Relaxed structures from a DFT study of one HF molecule in amorphous As2Se3

They can include metastable forms, forms that only their symmetry keeps from distorting, and reference structures, such as a clean host or a free molecule. Many lattices were held, and may come from another functional. Learned potentials proposed many of the starting structures, and made any amorphous part.

A cell of the film with one added HF (42 As, 1 F, 1 H and 63 Se atoms), relaxed in r2SCAN+rVV10:
107
Lattice="14.1079 -0.1771 -0.0477 -0.1862 14.6482 0.2747 -0.0532 0.2652 14.6009" pbc="T T T"
As 3.076 11.661 0.428
As 9.725 6.226 0.782
Se 4.746 9.95 0.78
Se 0.167 6.233 0.898
As 10.624 12.555 0.884
Se 2.411 6.968 1.074
Se 2.588 0.439 1.404
Se 8.509 0.667 1.366
As 12.37 0.726 1.444
As 4.64 1.766 1.467
Se 12.39 11.145 1.708
Se 10.484 8.215 1.877
Se 6.463 6.366 2.035
As 0.157 12.889 2.003
Se 3.878 3.98 2.125
Se 8.708 11.545 2.128
Se 5.476 13.314 2.198
Se 1.672 11.011 2.3
Se 13.581 2.452 2.606
As 10.373 1.528 2.742
As 7.045 8.388 3.211
As 7.69 13.652 3.199
As 12.094 7.437 3.543
Se 11.152 5.222 3.645
As 7.663 5.103 3.786
Se 4.845 9.384 3.849
As 1.044 1.241 3.865
As 4.114 13.425 4.199
Se -0.096 13.658 4.289
Se 4.212 1.2 4.434
Se 3.168 6.701 4.629
Se 10.29 14.423 4.61
As 1.818 4.705 5.019
As 6.535 1.682 5.132
Se 7.524 7.081 5.175
Se 13.929 10.259 5.186
Se 6.065 4.063 5.272
Se 10.946 8.646 5.304
As 12.176 4.459 5.711
Se 5.792 12.849 5.823
Se 0.006 6.074 5.931
Se 0.057 1.836 6.025
Se 9.434 2.646 6.038
As 2.11 10.556 6.037
Se 5.18 9.268 6.152
As 12.97 8.63 6.647
As 10.883 0.879 6.764
As 3.785 7.377 6.869
Se 2.976 3.996 6.987
Se 10.917 5.751 7.334
As 2.027 1.781 7.364
As 10.923 11.557 7.409
Se 6.3 1.331 7.521
Se 8.593 10.805 7.482
As 4.548 14.139 7.487
Se 1.687 12.409 7.568
Se 1.99 8.83 7.704
As 9.642 3.875 8.168
Se 9.054 14.246 8.279
Se 12.087 9.826 8.569
Se 6.53 8.325 8.7
As 8.93 8.753 8.677
As 13.651 4.07 8.883
Se 11.285 2.385 9.03
Se 0.858 2.208 9.42
Se 5.082 12.698 9.35
Se 12.649 13.984 9.437
Se 1.277 5.974 9.513
As 10.542 12.776 9.5
As 2.832 11.778 9.585
H 2.868 2.477 10.117
F 3.822 2.364 10.168
Se 6.217 4.434 10.363
Se 3.938 7.355 10.546
Se 9.386 6.082 10.633
Se 1.892 13.758 10.655
Se 6.545 0.838 10.853
Se 8.99 9.77 10.889
As 6.217 8.069 11.045
As 13.825 12.603 11.018
As 8.614 2.089 11.124
Se 12.759 4.339 11.096
As 4.173 5.125 11.489
As 7.611 13.503 11.63
As 0.633 5.823 11.795
Se 13.861 7.88 11.876
Se 5.57 10.238 11.891
Se 9.718 0.142 12.027
As 7.606 5.355 12.108
As 10.134 7.942 12.054
As 13.19 1.26 12.262
Se 1.185 2.46 12.964
Se 8.448 3.363 13.186
Se 1.99 10.633 13.236
Se 13.356 13.594 13.216
As 3.881 9.116 13.303
As 2.637 0.654 13.533
Se 9.921 11.563 13.515
Se 4.557 2.098 13.593
Se 5.101 5.799 13.637
Se 8.465 7.9 13.803
Se 6.527 13.257 13.804
Se 11.757 2.119 14.031
Se 11.574 5.894 13.985
As 12.958 7.893 14.102
As 7.612 11.214 14.405
As 2.988 5.118 14.666

A cell of the film with one added HF (42 As, 1 F, 1 H and 63 Se atoms), relaxed in r2SCAN+rVV10:
107
Lattice="14.1079 -0.1771 -0.0477 -0.1862 14.6482 0.2747 -0.0532 0.2652 14.6009" pbc="T T T"
As 3.027 11.658 0.479
Se 4.677 9.907 0.698
As 9.656 6.19 0.787
Se 0.113 6.202 0.894
As 10.723 12.566 0.911
Se 2.347 6.965 1.076
Se 8.575 0.696 1.423
As 4.63 1.799 1.446
Se 2.583 0.466 1.466
As 12.41 0.736 1.566
Se 12.448 11.157 1.778
Se 10.397 8.173 1.909
Se 6.394 6.376 2
Se 3.873 4.011 2.102
As 0.2 12.902 2.098
Se 8.817 11.56 2.209
Se 5.508 13.326 2.166
Se 1.695 11.017 2.402
Se 13.6 2.47 2.753
As 10.408 1.516 2.857
As 6.997 8.416 3.136
As 7.698 13.671 3.215
As 12.027 7.407 3.564
Se 11.109 5.188 3.704
As 7.63 5.144 3.751
Se 4.808 9.418 3.785
As 1.065 1.244 4.009
As 4.147 13.451 4.165
Se 4.255 1.236 4.401
Se -0.096 13.664 4.385
Se 3.158 6.735 4.598
Se 10.266 14.399 4.718
As 1.859 4.718 5.048
Se 7.486 7.135 5.116
As 6.557 1.717 5.154
Se 13.863 10.222 5.157
Se 6.069 4.098 5.282
Se 10.9 8.629 5.333
As 12.199 4.441 5.753
Se 5.841 12.871 5.769
Se 0.017 6.073 5.929
As 2.055 10.577 5.958
Se 9.422 2.684 6.098
Se 5.172 9.332 6.089
Se 0.13 1.8 6.206
As 12.936 8.616 6.66
As 10.864 0.905 6.803
As 3.797 7.436 6.824
Se 3.023 4.094 7.035
Se 10.985 5.746 7.394
As 10.921 11.56 7.387
As 4.526 14.102 7.412
Se 6.258 1.305 7.535
As 2.131 1.875 7.524
Se 8.574 10.857 7.524
Se 1.625 12.445 7.469
Se 1.993 8.884 7.66
As 9.666 3.905 8.234
Se 9.039 14.24 8.274
Se 12.07 9.838 8.575
Se 6.479 8.368 8.685
As 8.876 8.799 8.724
As 13.681 4.046 8.951
Se 11.257 2.386 9.133
Se 5.005 12.602 9.241
Se 1.061 6.187 9.444
As 2.744 11.731 9.461
As 10.55 12.788 9.483
Se 12.643 14.035 9.467
Se 1.097 2.386 9.617
Se 6.111 4.352 10.3
Se 3.846 7.286 10.433
Se 9.304 6.118 10.57
Se 1.827 13.754 10.558
Se 6.429 0.676 10.905
As 8.508 1.95 10.882
Se 8.901 9.795 10.948
As 6.077 8.077 11.024
Se 12.751 4.376 11.144
As 13.757 12.632 11.061
As 4.074 5.09 11.424
As 7.558 13.387 11.675
As 0.603 5.933 11.762
Se 5.337 10.239 11.789
Se 13.759 7.95 11.925
As 7.563 5.255 12.019
As 10.036 7.934 12.063
H 3.258 13.192 12.056
Se 9.531 14.731 12.072
As 13.082 1.318 12.351
F 4.062 13.023 12.559
Se 8.545 3.257 12.931
Se 1.031 2.548 13.115
As 3.693 9.141 13.252
Se 13.328 13.637 13.26
Se 1.79 10.651 13.359
As 2.486 0.723 13.598
Se 4.434 2.121 13.571
Se 5.019 5.799 13.554
Se 10.053 11.492 13.586
Se 8.362 7.825 13.802
Se 11.511 5.888 13.99
Se 6.751 13.264 13.955
Se 11.639 2.064 14.165
As 12.882 7.892 14.159
As 7.781 11.206 14.525
As 2.938 5.127 14.648

A cell of the film with one added HF (42 As, 1 F, 1 H and 63 Se atoms), relaxed in r2SCAN+rVV10:
107
Lattice="14.1079 -0.1771 -0.0477 -0.1862 14.6482 0.2747 -0.0532 0.2652 14.6009" pbc="T T T"
As 3.218 4.822 0.087
As 3.259 11.474 0.407
As 9.963 6.258 0.617
Se 0.426 6.412 0.757
As 10.675 12.601 0.815
Se 5.13 10.062 1.038
Se 2.709 6.97 1.116
Se 2.57 0.404 1.424
As 4.636 1.705 1.382
Se 8.557 0.707 1.508
As 12.4 0.815 1.469
Se 12.486 11.175 1.552
Se 10.602 8.271 1.712
As 0.275 12.871 1.907
Se 6.636 6.384 2.148
Se 3.941 3.905 2.156
Se 1.752 10.954 2.249
Se 8.846 11.579 2.18
Se 5.571 13.29 2.284
Se 13.648 2.491 2.662
As 10.448 1.549 2.855
As 7.787 13.619 3.282
As 12.148 7.475 3.418
As 7.1 8.395 3.401
Se 11.182 5.264 3.494
As 1.052 1.215 3.933
Se 4.858 9.385 3.923
As 7.699 5.119 3.985
As 4.164 13.38 4.232
Se -0.077 13.617 4.2
Se 4.221 1.173 4.386
Se 3.18 6.672 4.681
Se 10.419 14.44 4.712
As 1.807 4.681 4.988
Se 10.933 8.708 5.112
Se 13.935 10.253 5.088
As 6.486 1.661 5.224
Se 5.994 4.04 5.343
Se 7.417 7.073 5.387
As 12.16 4.472 5.582
Se -0.009 6.077 5.81
Se 5.786 12.82 5.918
Se 9.352 2.708 6.022
Se 0.022 1.718 6.113
As 2.024 10.627 6.128
Se 5.064 9.277 6.24
As 12.908 8.642 6.523
As 10.818 0.969 6.764
As 3.689 7.385 6.943
Se 2.872 3.989 7.021
Se 10.919 5.82 7.159
As 10.902 11.614 7.234
Se 8.574 10.872 7.343
As 2.021 1.733 7.437
As 4.381 14.051 7.494
Se 6.064 1.297 7.602
Se 1.851 8.818 7.719
Se 1.366 12.395 7.692
As 9.635 4.014 8.106
Se 8.953 14.308 8.182
Se 12.027 9.87 8.42
As 8.91 8.803 8.526
Se 6.481 8.552 8.768
As 13.978 4.052 8.86
Se 11.256 2.579 9.057
As 10.469 12.835 9.334
Se 4.753 12.666 9.448
Se 12.53 14.138 9.367
Se 1.644 5.867 9.509
Se 1.074 2.196 9.581
As 2.535 11.655 9.638
Se 6.174 4.555 10.197
Se 9.471 6.166 10.4
As 8.534 1.934 10.644
Se 9.179 9.825 10.724
Se 6.393 0.743 10.862
Se 12.864 4.616 10.913
Se 4.079 7.576 10.946
Se 1.579 13.484 11.015
As 6.46 8.126 11.094
As 13.3 12.773 11.148
As 4.285 5.198 11.571
As 7.498 13.442 11.627
Se 9.69 0.1 11.694
As 0.755 5.98 11.73
Se -0.08 8.237 11.725
As 7.752 5.315 11.881
As 10.283 7.968 11.867
Se 6.004 10.275 12.126
As 12.862 1.676 12.321
Se 8.698 3.261 12.659
H 1.214 12.521 12.911
Se 0.907 2.704 13.128
Se 12.913 14.009 13.238
Se 2.547 10.092 13.338
Se 4.277 2.105 13.516
Se 9.973 11.603 13.457
As 2.273 0.789 13.578
Se 8.646 7.885 13.649
Se 5.378 5.481 13.715
As 4.581 8.906 13.654
F 0.798 12.114 13.693
Se 11.884 6.044 13.867
As 13.218 8.091 13.946
Se 6.62 13.261 13.885
Se 11.506 2.342 14.232
As 7.686 11.174 14.414

A cell of the film with one added HF (42 As, 1 F, 1 H and 63 Se atoms), relaxed in r2SCAN+rVV10:
107
Lattice="14.5359 -0.3876 0.4641 -0.3827 14.5631 0.4318 0.491 0.4593 14.5734" pbc="T T T"
Se 4.589 5.957 0.407
As 11.478 2.192 0.499
As 1.627 10.462 0.548
Se 1.325 1.658 0.684
As 2.344 14.256 0.834
As 7.284 1.152 1.192
Se 1.519 8.122 1.214
Se 8.743 12.949 1.341
As 6.492 12.055 1.454
Se 11.381 6.771 1.626
As 5.925 8.578 2.05
Se 5.88 2.917 2.064
As 12.711 8.696 2.336
As 12.931 5.05 2.357
Se 3.077 11.122 2.388
As 9.203 3.783 2.539
Se 1.901 4.872 2.527
Se 10.81 10.217 2.474
Se 7.679 6.997 2.594
Se 5.515 13.965 2.601
As 4.231 5.505 2.749
As 12.548 11.943 2.725
As 2.148 2.415 2.802
Se 8.784 1.452 3.066
Se 6.682 10.508 3.33
Se 11.467 3.417 3.38
Se 4.167 7.809 3.548
Se 11.52 13.851 3.708
As 1.275 10.847 3.98
Se 0.113 2.201 4.061
Se 0.619 13.136 4.473
Se 13.308 8.313 4.643
As 6.974 6.463 4.857
As 0.97 4.032 5.44
As 11.327 7.15 5.394
Se 8.728 4.933 5.489
Se 8.05 8.46 5.706
Se 9.27 11.426 5.697
As 4.893 12.487 5.684
Se 2.694 10.288 5.86
Se 6.783 14.005 5.891
Se 3.11 2.954 6
Se 12.431 5.086 6.072
As 12.112 13.875 6.06
Se 10.26 0.159 6.16
Se 1.101 7.008 6.5
As 11.522 11.498 6.526
As 1.211 13.608 6.736
Se 3.532 14.122 6.865
Se 10.548 2.299 7.054
Se 4.535 6.106 7.055
Se 5.859 11.056 7.41
As 7.862 12.455 7.398
Se 11.166 8.091 7.609
Se 8.306 5.448 7.743
As 1.649 11.387 7.709
As 8.761 7.857 7.909
Se 14.125 9.776 7.882
Se 14.415 3.25 8.013
Se 5.487 2.406 8.105
As 13.678 5.556 8.065
As 2.528 6.557 8.345
As 3.171 3.143 8.408
As 5.68 7.393 8.755
Se 11.274 12.116 8.831
Se 3.569 8.711 8.949
Se 1.749 1.237 9.127
As 10.487 1.921 9.445
Se 6.485 14.099 9.735
Se 11.311 4.161 9.781
As 12.773 10.402 9.755
As 6.322 1.68 10.237
Se 5.444 5.528 10.239
As 7.684 10.833 10.214
Se 8.425 2.921 10.292
Se 0.333 4.644 10.794
Se 14.314 11.91 10.921
As 1.781 9.43 11.006
As 0.983 2.339 11.189
Se 9.787 10.115 11.155
Se 8.883 6.514 11.492
Se 3.258 11.313 11.613
As 3.884 0.698 11.668
Se 6.462 9.295 11.673
As 7.016 12.819 11.695
Se 3.203 3.042 11.789
Se 12.575 13.196 11.827
As 12.523 4.281 11.915
As 6.615 6.163 12.237
Se 2.758 7.609 12.164
Se 9.15 13.799 12.19
F 11.688 8.114 12.508
Se 12.157 2.06 12.699
H 12.576 8.398 12.728
As 8.601 8.623 12.661
Se 6.769 3.871 12.946
Se 14.564 9.244 13.328
Se 1.639 14.242 13.361
Se 5.236 0.709 13.693
Se 4.071 10.722 13.696
As 0.972 7.647 13.834
As 12.05 11.866 13.792
As 9.52 12.129 13.873
As 5.048 3.981 14.651
Se 10.107 4.162 14.743
Se 13.806 4.213 14.917
Se 12.854 13.611 15.212

A cell of the film with one added HF (42 As, 1 F, 1 H and 63 Se atoms), relaxed in r2SCAN+rVV10:
107
Lattice="14.5359 -0.3876 0.4641 -0.3827 14.5631 0.4318 0.491 0.4593 14.5734" pbc="T T T"
Se 4.55 5.959 0.418
As 11.495 2.141 0.459
As 1.597 10.417 0.487
Se 1.324 1.656 0.669
As 2.352 14.26 0.807
As 7.258 1.149 1.208
Se 1.496 8.082 1.162
As 6.478 12.068 1.506
Se 8.741 12.931 1.473
Se 11.385 6.767 1.593
Se 5.876 2.934 2.068
As 5.862 8.599 2.065
As 12.924 5.033 2.335
As 12.723 8.686 2.315
Se 3.007 11.116 2.338
As 9.205 3.778 2.484
Se 1.873 4.865 2.54
Se 10.826 10.204 2.546
Se 7.637 7.026 2.565
Se 5.471 13.979 2.622
As 2.137 2.408 2.793
As 4.198 5.507 2.762
As 12.569 11.932 2.801
Se 8.761 1.466 3.077
Se 11.454 3.405 3.35
Se 6.581 10.518 3.385
Se 4.122 7.806 3.566
Se 11.547 13.865 3.746
Se 0.103 2.182 4.049
As 1.242 10.888 3.983
Se 0.707 13.205 4.498
Se 13.361 8.243 4.597
As 6.976 6.484 4.837
Se 8.734 4.947 5.433
As 11.36 7.116 5.354
As 0.962 3.997 5.453
Se 8.078 8.475 5.67
Se 9.278 11.431 5.683
Se 2.672 10.27 5.839
As 4.856 12.503 5.762
Se 6.769 14.004 5.877
Se 3.094 2.905 6.011
Se 12.439 5.05 6.056
As 12.1 13.914 6.11
Se 10.244 0.19 6.199
Se 1.107 6.966 6.491
As 11.52 11.526 6.537
As 1.202 13.579 6.804
Se 4.538 6.081 7.022
Se 10.468 2.332 7.102
Se 3.524 14.073 7.052
Se 5.886 11.031 7.422
As 7.864 12.458 7.365
Se 11.196 8.07 7.565
Se 8.328 5.453 7.692
As 1.623 11.328 7.71
As 8.794 7.86 7.867
Se 14.094 9.736 7.855
Se 14.39 3.215 8.014
Se 5.495 2.416 8.094
As 13.666 5.528 8.063
As 2.543 6.539 8.329
As 3.176 3.142 8.416
As 5.7 7.393 8.69
Se 3.596 8.703 8.9
Se 11.244 12.062 8.856
Se 1.749 1.25 9.171
As 10.419 2.012 9.515
Se 7.04 14.343 9.635
As 12.748 10.321 9.744
Se 11.335 4.237 9.801
As 7.869 10.881 10.142
As 6.408 1.729 10.206
Se 5.471 5.534 10.193
Se 8.407 3.121 10.302
Se 0.36 4.691 10.791
As 1.795 9.373 10.97
Se 14.279 11.808 10.953
F 13.042 7.151 11.114
As 1.013 2.399 11.223
Se 9.833 10.112 11.326
Se 8.83 6.6 11.543
Se 6.419 9.433 11.491
As 7.143 12.911 11.548
As 3.907 0.706 11.64
Se 3.182 11.308 11.597
Se 3.267 3.067 11.759
H 13.413 7.707 11.805
As 12.549 4.297 11.942
Se 12.53 13.069 11.882
Se 2.841 7.583 12.121
As 6.552 6.181 12.236
Se 9.212 13.809 12.359
Se 12.207 2.038 12.657
As 8.404 8.689 12.691
Se 6.736 3.902 12.957
Se 14.503 9.032 13.224
Se 1.654 14.268 13.323
Se 5.246 0.717 13.678
Se 4.06 10.727 13.658
As 1.042 7.526 13.774
As 12.051 11.786 13.895
As 9.522 12.1 14.011
As 5.019 3.984 14.668
Se 10.11 4.092 14.69
Se 13.812 4.183 14.908
Se 12.906 13.555 15.259

A cell of the film with one added HF (42 As, 1 F, 1 H and 63 Se atoms), relaxed in r2SCAN+rVV10:
107
Lattice="14.5359 -0.3876 0.4641 -0.3827 14.5631 0.4318 0.491 0.4593 14.5734" pbc="T T T"
Se 4.523 5.942 0.429
As 11.465 2.182 0.48
As 1.616 10.408 0.546
Se 1.313 1.627 0.708
As 2.332 14.228 0.815
As 7.25 1.143 1.198
Se 1.495 8.078 1.227
Se 8.729 12.932 1.444
As 6.476 12.052 1.467
Se 11.372 6.766 1.649
As 5.871 8.544 2.042
Se 5.876 2.921 2.076
As 12.721 8.684 2.342
As 12.921 5.03 2.363
Se 3.057 11.099 2.401
As 9.191 3.771 2.525
Se 10.814 10.195 2.534
Se 1.872 4.83 2.56
Se 7.632 6.966 2.568
Se 5.451 13.961 2.592
As 2.136 2.376 2.831
As 4.196 5.484 2.775
As 12.541 11.93 2.797
Se 8.777 1.439 3.051
Se 6.699 10.461 3.301
Se 11.45 3.4 3.376
Se 4.139 7.786 3.577
Se 11.505 13.84 3.773
As 1.269 10.824 3.995
Se 0.102 2.163 4.094
Se 0.551 13.1 4.49
Se 13.336 8.277 4.641
As 6.958 6.442 4.844
As 11.336 7.14 5.376
As 0.941 4.011 5.465
Se 8.735 4.935 5.457
As 4.958 12.348 5.521
Se 8.044 8.451 5.665
Se 9.308 11.339 5.738
Se 6.846 13.88 5.676
Se 2.701 10.29 5.874
Se 3.095 2.971 6.029
Se 12.415 5.07 6.073
As 12.089 13.887 6.129
Se 10.237 0.191 6.198
Se 1.093 7.007 6.486
Se 3.624 14.178 6.476
As 11.54 11.497 6.588
As 1.29 13.655 6.679
Se 4.531 6.085 7.043
Se 10.482 2.314 7.133
As 7.847 12.439 7.333
Se 5.847 11.048 7.381
Se 11.18 8.099 7.581
Se 8.327 5.462 7.713
As 1.719 11.445 7.725
As 8.771 7.871 7.869
Se 14.177 9.883 7.881
Se 14.39 3.255 8.041
Se 5.454 2.322 8.086
As 13.665 5.565 8.058
As 2.524 6.562 8.331
As 3.182 3.149 8.447
H 3.992 13.686 8.602
As 5.668 7.409 8.715
Se 3.576 8.709 8.934
Se 11.253 12.072 8.901
Se 1.722 1.273 9.153
F 3.956 13.375 9.508
As 10.381 2.013 9.553
Se 7.281 14.436 9.564
Se 11.331 4.238 9.792
As 12.827 10.395 9.792
As 7.856 10.826 10.109
As 6.444 1.683 10.18
Se 5.425 5.541 10.213
Se 8.375 3.16 10.283
Se 0.348 4.693 10.815
Se 14.305 11.925 10.993
As 1.756 9.478 11.06
As 0.993 2.387 11.217
Se 9.841 10.097 11.28
As 7.118 12.915 11.406
Se 8.803 6.575 11.515
As 3.871 0.687 11.644
Se 6.444 9.457 11.578
Se 3.292 11.307 11.661
Se 3.236 3.052 11.786
As 12.534 4.318 11.925
Se 12.501 13.128 11.898
Se 2.739 7.601 12.135
As 6.531 6.174 12.245
Se 9.157 13.764 12.346
Se 12.155 2.082 12.675
As 8.458 8.669 12.692
Se 6.702 3.884 12.951
Se 14.561 9.214 13.319
Se 1.616 14.264 13.334
Se 5.217 0.692 13.679
Se 4.081 10.661 13.737
As 0.967 7.62 13.815
As 12.036 11.81 13.891
As 9.5 12.071 14.004
As 5.004 3.967 14.68
Se 10.094 4.154 14.729
Se 13.801 4.196 14.925
Se 12.855 13.581 15.272

A cell of the film with one added HF (42 As, 1 F, 1 H and 63 Se atoms), relaxed in r2SCAN+rVV10:
107
Lattice="14.5359 -0.3876 0.4641 -0.3827 14.5631 0.4318 0.491 0.4593 14.5734" pbc="T T T"
Se 4.605 5.968 0.383
As 1.459 10.406 0.405
As 11.487 2.146 0.474
Se 1.254 1.722 0.637
As 2.269 14.304 0.879
Se 1.462 8.077 1.093
As 7.257 1.143 1.232
Se 11.344 6.777 1.532
As 6.486 12.088 1.512
Se 8.767 12.927 1.461
As 5.868 8.634 2.046
Se 5.881 2.939 2.083
As 12.696 8.695 2.238
Se 2.919 11.141 2.228
As 12.903 5.074 2.293
Se 1.83 4.97 2.445
As 9.193 3.783 2.487
Se 7.679 7.101 2.56
Se 10.839 10.241 2.555
As 2.076 2.526 2.73
As 4.165 5.544 2.714
As 12.645 11.915 2.711
Se 5.532 13.963 2.706
Se 8.776 1.47 3.082
Se 11.455 3.441 3.34
Se 6.454 10.56 3.411
Se 4.111 7.839 3.515
Se 11.721 13.875 3.699
As 1.341 11.159 4.045
Se 14.602 1.948 4.5
Se 13.402 8.229 4.488
Se 1.512 13.519 4.566
As 6.992 6.529 4.812
As 11.398 7.118 5.286
Se 8.773 5.008 5.409
As 1.131 3.977 5.48
Se 9.156 11.649 5.565
Se 8.011 8.528 5.728
Se 2.765 10.262 5.811
Se 10.37 0.231 6.04
Se 12.518 5.085 6.007
Se 3.028 2.527 6.098
As 12.197 13.825 6.087
As 4.818 12.726 6.196
Se 6.694 14.272 6.213
Se 1.136 7.096 6.449
As 11.401 11.47 6.407
As 1.201 13.517 6.946
Se 4.514 5.978 6.979
Se 10.634 2.313 7.058
As 7.991 12.65 7.434
Se 11.175 8.056 7.505
Se 13.944 9.767 7.589
As 1.547 11.177 7.648
Se 6.027 11.162 7.607
Se 8.341 5.425 7.675
As 8.79 7.833 7.877
Se 3.405 13.782 7.886
Se 14.492 3.332 8.014
As 13.739 5.634 7.998
Se 5.466 2.302 8.192
As 2.557 6.587 8.283
As 3.159 3.053 8.44
As 5.727 7.282 8.625
F 13.225 0.319 8.787
Se 3.696 8.686 8.839
Se 11.1 11.903 8.756
H 14.144 0.525 8.941
Se 1.692 1.197 9.343
As 10.521 1.876 9.445
As 12.7 10.239 9.582
Se 11.36 4.114 9.756
Se 6.47 14.044 9.862
Se 5.465 5.441 10.152
As 7.859 10.86 10.188
As 6.37 1.66 10.329
Se 8.461 2.92 10.254
Se 0.334 4.686 10.816
Se 14.204 11.776 10.806
As 1.743 9.418 10.908
As 0.988 2.426 11.362
Se 6.378 9.316 11.378
Se 9.819 10.037 11.378
Se 8.82 6.533 11.518
Se 3.157 11.354 11.517
As 3.91 0.733 11.733
Se 3.256 3.1 11.806
As 7.088 12.727 11.771
Se 12.434 12.994 11.771
As 12.512 4.263 11.918
Se 2.813 7.612 12.028
As 6.537 6.11 12.189
Se 9.152 13.816 12.328
Se 12.186 2.024 12.671
As 8.333 8.61 12.661
Se 6.749 3.856 12.963
Se 14.532 9.087 13.141
Se 1.635 14.268 13.371
Se 3.946 10.732 13.599
As 1.016 7.546 13.676
Se 5.205 0.718 13.789
As 12.039 11.763 13.825
As 9.523 12.111 13.988
As 5.037 3.985 14.675
Se 10.088 4.072 14.692
Se 13.78 4.211 14.873
Se 12.92 13.542 15.174

A cell of the film with one added HF (42 As, 1 F, 1 H and 63 Se atoms), relaxed in r2SCAN+rVV10:
107
Lattice="14.5359 -0.3876 0.4641 -0.3827 14.5631 0.4318 0.491 0.4593 14.5734" pbc="T T T"
Se 0.877 1.824 0.545
Se 4.622 5.988 0.482
As 1.617 10.494 0.484
As 1.664 14.295 0.674
As 7.209 1.066 1.202
Se 1.633 8.187 1.201
Se 8.745 12.852 1.556
As 6.487 11.954 1.702
Se 11.255 6.802 1.788
Se 5.873 2.887 2.085
As 5.814 8.667 2.22
As 12.879 5.06 2.269
Se 3.031 11.234 2.337
As 9.187 3.72 2.404
As 12.727 8.662 2.359
Se 1.787 4.947 2.45
As 1.967 2.488 2.584
Se 7.639 7.114 2.581
Se 10.882 10.229 2.578
Se 5.458 13.92 2.681
As 4.141 5.501 2.792
As 12.664 11.928 2.781
Se 8.776 1.408 3.011
Se 11.473 3.337 3.197
Se 4.117 7.76 3.702
Se 6.503 10.504 3.662
Se 11.698 13.873 3.75
As 1.329 10.97 4.031
Se 14.611 1.844 4.501
Se 1.001 13.302 4.645
Se 13.38 8.336 4.655
As 7.022 6.456 4.822
Se 8.83 4.943 5.282
As 11.382 7.164 5.368
As 1.109 3.901 5.465
Se 9.338 11.436 5.608
Se 8.083 8.413 5.793
Se 12.475 5.063 5.92
Se 2.714 10.189 5.867
Se 6.774 13.97 5.894
Se 3.065 2.528 6.043
As 4.821 12.514 6.027
Se 10.294 0.171 6.101
As 12.177 13.883 6.134
Se 1.156 6.954 6.437
As 11.56 11.491 6.522
Se 10.36 2.308 7.034
Se 4.543 5.966 6.97
As 1.199 13.441 7.022
As 7.972 12.461 7.323
Se 6.009 10.999 7.508
Se 8.383 5.24 7.571
Se 11.196 7.99 7.635
Se 3.496 13.814 7.624
As 1.609 11.133 7.766
Se 14.388 3.184 7.938
As 13.691 5.504 7.938
As 8.804 7.64 7.933
Se 14.049 9.585 7.891
Se 5.553 2.212 8.101
As 2.576 6.499 8.288
As 3.292 3.089 8.375
As 5.73 7.303 8.611
Se 11.235 11.977 8.848
Se 3.674 8.635 8.871
Se 1.751 1.339 9.312
As 10.4 2.037 9.465
Se 7.444 14.409 9.536
Se 11.309 4.297 9.589
As 12.776 10.268 9.791
As 8.233 10.759 9.983
Se 5.486 5.425 10.099
As 6.547 1.597 10.216
Se 8.417 3.137 10.312
Se 0.261 4.998 10.665
As 1.785 9.415 11.025
Se 14.284 11.775 10.972
As 0.913 2.738 11.216
Se 6.481 9.516 11.206
As 7.449 12.812 11.317
Se 9.934 9.913 11.496
As 3.647 0.961 11.625
Se 8.713 6.534 11.636
Se 3.156 11.396 11.558
Se 3.163 3.365 11.753
As 12.425 4.481 11.753
Se 12.33 12.849 11.855
As 6.418 6.086 12.207
Se 2.931 7.657 12.155
Se 9.385 13.762 12.398
Se 12.178 2.212 12.46
As 8.221 8.666 12.675
Se 6.596 3.82 12.983
Se 1.253 14.522 13.012
Se 14.608 9.075 13.275
Se 4.07 10.891 13.625
As 1.164 7.586 13.835
Se 4.668 0.926 13.91
F 6.599 13.694 13.893
As 12.021 11.666 13.963
H 5.706 14.049 14.039
As 9.507 12.044 14.084
Se 10.016 4.046 14.596
Se 13.698 4.412 14.709
As 4.948 4.011 14.755
As 12.002 2.697 14.864
Se 12.903 13.517 15.23
